| formula | space group | case | theory | remark | result | experiment |
|---|---|---|---|---|---|---|
| In<sub>3</sub>B<sub>4</sub>P<sub>4</sub>As<sub>3</sub> | R3m, No. 160 | - | PBEsol | - | volume 17 Å³/atom | - |
| RbCo<sub>2</sub>P<sub>2</sub> | I4/mmm, No. 139 | at the lattice parameters of CsCo<sub>2</sub>P<sub>2</sub> | PBEsol+SOC | - | density of states within about 0.2 eV of the Fermi level 0.490 states/eV per atom | - |
| Ba<sub>2</sub>AlTaO<sub>6</sub> | Fm-3m, No. 225 | P = 4 GPa | r2SCAN | - | lattice constant a 7.917 Å; density 7.744 g/cm³; mean distance to the nearest neighbour 2.131 Å; shortest distance from Ba to its first shell of neighbours 2.799 Å; longest distance from Ba to its first shell of neighbours 2.799 Å; change in volume -2.115 % | - |
| Zr<sub>3</sub>SiS | Cmcm, No. 63 | - | r2SCAN | without LO-TO splitting | highest zone-center phonon frequency 468 cm-1 | - |
| NaInGa2S4 | I4/m | - | HSE06 | - | calculated band gap 2.0 eV | - |
| Y2PdSn3 | Cm | - | PBEsol | - | bulk modulus 81 GPa | - |
| Zr<sub>3</sub>Zn | Pmmm, No. 47 | - | r2SCAN | without LO-TO splitting | highest zone-center phonon frequency 194 cm-1 | - |
| t-ZrO<sub>2</sub> | - | applied [100]–[001] shear of +1.5% | HSE06+BSE | - | refractive index at 589 nm with excitons 2.337 | ZrO2 (tetragonal, P42/nmc): refractive index = 2.05 (film, visible region, approximate) |
| BaRu2SiP | I4mm | - | AM05 | - | formation energy -0.8 eV/atom | - |
| In<sub>6</sub>AlAs<sub>6</sub>Sb | R3m, No. 160 | - | PET-MAD-S 1.6 (machine-learned potential) | - | formation energy -0.4 eV/atom | - |
| RbCaCO<sub>3</sub>F | P-6m2, No. 187 | - | SevenNet-0+D3(BJ) (machine-learned potential) | - | formation energy -2.5 eV/atom | - |
| Ga<sub>2</sub>SiTe | I-42d, No. 122 | uniaxially strained by +1% along [001] | PBEsol | - | volume 26 Å³/atom | - |
| Ti4RuPtSi4 | C2/m, No. 12 | - | r2SCAN | - | volume 15 Å³/atom | - |
| Ta<sub>2</sub>VAlN<sub>2</sub> | P4/nmm, No. 129 | - | PET-MAD-S 1.6 (machine-learned potential) | - | formation energy -0.8 eV/atom | - |
| Si2Ge3C | Imm2 | - | HSE06 | without LO-TO splitting | highest zone-center phonon frequency 671 cm-1 | - |
| Zn<sub>2</sub>HfSiO<sub>6</sub> | R3, No. 146 | - | PBEsol | - | volume 10 Å³/atom | - |
| CsCdBiBr<sub>6</sub> | P312, No. 149 | - | PBEsol | without LO-TO splitting | highest zone-center phonon frequency 162 cm-1 | - |
| Ti<sub>4</sub>ZnInO<sub>2</sub> | P-6m2, No. 187 | under biaxial strain of +2.4% in the (10-10) plane | rev-vdW-DF2 | - | volume 14 Å³/atom | - |
| ordered Si<sub>0.4375</sub>Ge<sub>0.5625</sub> | P3m1, No. 156 | - | HSE06 | - | formation energy 0.0 eV/atom | - |
| LaCuPb | P6<sub>3</sub>mc, No. 186 | at the lattice parameters of LaAgPb | optPBE-vdW | - | calculated band gap 0.0 eV | - |
| monoclinic Ba<sub>2</sub>BiTaO<sub>6</sub> | - | - | r2SCAN | - | lattice constant a 10.46 Å; lattice constant b 6.045 Å; lattice constant c 6.110 Å; density 8.009 g/cm³; mean distance to the nearest neighbour 2.171 Å; β of the conventional cell 125.3 ° | - |
| Cd<sub>4</sub>Zn<sub>3</sub>S<sub>5</sub>Te<sub>2</sub> | R3m, No. 160 | P = 4.5 GPa | HISS | - | calculated smallest direct gap 0.757 eV | - |
| Cs<sub>2</sub>MoOF<sub>5</sub> | I4mm, No. 107 | - | r2SCAN | - | mean electron effective mass 5.57 m_e | - |
| Hf<sub>3</sub>Se<sub>5</sub>Te | R3, No. 146 | - | rev-vdW-DF2 | - | volume 26 Å³/atom | - |